| Compound | Symmetry | Case | Functional | Seebeck coefficient at 600 K (doping 1e+18 per cm³) [μV/K] | Seebeck coefficient at 600 K (doping 1e+19 per cm³) [μV/K] | Seebeck coefficient at 600 K (doping 1e+20 per cm³) [μV/K] | Seebeck coefficient at 600 K (doping 1e+21 per cm³) [μV/K] |
|---|---|---|---|---|---|---|---|
| Pb3GeO5 | P21 | electrons | r²SCAN + spin-orbit coupling | -580 | -383 | -195 | -71 |
| Cu6La4CaS10 | P-1 | holes | r²SCAN + spin-orbit coupling | 637 | 440 | 252 | 97 |